| crystal | symmetry | case | theory | result |
|---|---|---|---|---|
| Mg$_{5}$In | Cmcm | - | optB86b-vdW | net magnetic moment 0.00 μB/atom |
| LiCr(SeO$_{3}$)$_{2}$ | P3 | - | r²SCAN+U | calculated least direct gap 3.25 eV |
| Mg$_{5}$Ag$_{2}$Sb$_{4}$ | P-42m | - | Meep, on r²SCAN with the gap of HSE06 | wire-grid extinction ratio at 365 nm 51.0 dB; wire-grid transmittance at 365 nm 53 % |
| Li2CuBN2 | P42/mnm | - | r²SCAN+rVV10 | net magnetic moment 0.00 μB/atom |
| BaAgScTe$_{3}$ | Pnma | - | r2SCAN meta-GGA | volume 31.5 Å³/atom |
| Mn$_{2}$Fe$_{3}$Al$_{3}$ | C2/m | - | r2SCAN meta-GGA | net magnetic moment 1.54 μB/atom |
| ordered Sc$_{0.5}$In$_{0.5}$N | R-3m | - | r²SCAN+rVV10 | formation energy -1.10 eV/atom |
| PtGeIrAsS2 | Pc | - | an optimally tuned hybrid (PBE-based, with a spin-orbit correction) | calculated excess of the least direct gap over the band gap, by the optimally tuned hybrid 0.47 eV |
| KMgBr3 | R-3 | - | r²SCAN+rVV10 | shear modulus 9 GPa; Young's modulus 23 GPa |
| Nb$_{5}$Si$_{3}$ | I4/mcm | - | anisotropic Eliashberg theory in r²SCAN | superconducting temperature by anisotropic Eliashberg theory in r2SCAN, with any correction for spin-orbit coupling 1.5 K |
| Na$_{7}$Au$_{9}$S$_{8}$ | C2 | temperature: 300 | Boltzmann equation in PET-MAD, on a structure that the potential relaxed and DFT didn't | mean lattice thermal conductivity at 300 K by the Boltzmann equation in a learned potential 0.60 W/(m K); lattice thermal conductivity in its best direction at 300 K by the Boltzmann equation in a learned potential 0.64 W/(m K); lattice thermal conductivity in its worst direction at 300 K by the Boltzmann equation in a learned potential 0.58 W/(m K); ratio of the best direction's lattice thermal conductivity to the worst's at 300 K by the Boltzmann equation in a learned potential 1.10; mean lattice thermal conductivity with one isotope of each element at 300 K by the Boltzmann equation in a learned potential 0.60 W/(m K); mean width of the phonons, as a share of their frequency, at 300 K by the Boltzmann equation in a learned potential 5.30 % |
| Mg$_{2}$AgBi$_{2}$ | C2/m | - | r²SCAN+rVV10 | formation energy -0.03 eV/atom |
| Hf$_{2}$GaSb | P2$_{1}$ | - | r²SCAN+rVV10 | formation energy -0.45 eV/atom |
| half-Heusler LuPdSb | - | temperature: 300, bands: hse06, carriers: holes, doping: 19 | AMSET without the carriers' screening of phonons (r²SCAN's bands fitted to HSE06's, with spin-orbit coupling) | Seebeck coefficient with 10¹⁹ holes per cm³ at 300 K by AMSET 179 μV/K; peak power factor with holes at 300 K by AMSET 25.3 μW/(cm K²); peak power factor with holes at 300 K by AMSET along the best axis 25.3 μW/(cm K²); ratio of the best axis's peak power factor with holes at 300 K by AMSET to the worst axis's at that doping 1.0; peak figure of merit with holes at 300 K for an assumed lattice 0.51 |
| Cd$_{2}$In$_{6}$Sn$_{2}$AsP$_{9}$ | P1 | - | HSE06 hybrid DFT | calculated least direct gap 1.19 eV |
| AgTaO$_{3}$ | R-3c | - | MS2 | calculated band gap 1.98 eV |